{"compound": "Rh5Al", "space_group": "Cmmm", "system": "In substituting for Al, 1 in 6", "method": "PET-MAD-S 1.6 (machine-learned potential)", "substitution energy [eV]": 1.4}
{"compound": "Ga6P2As3Sb", "space_group": "No. 25", "system": "cadmium substituting for gallium (site 1 of 4), substitution level 1/12", "method": "DFT (PBEsol)", "remark": "doubtful", "substitution energy [eV]": 0.9}
{"compound": "BaAg2GeSe4", "space_group": "No. 23", "system": "arsenic substituting for selenium, substitution level 1/16", "method": "DFT (r2SCAN)", "substitution energy [eV]": 1.5}
{"compound": "Mo3Se4", "space_group": "R-3", "system": "N substituting for Se (3-fold site), 1 in 16", "method": "r2SCAN+D3(BJ)-ATM", "substitution energy [eV]": 1.4}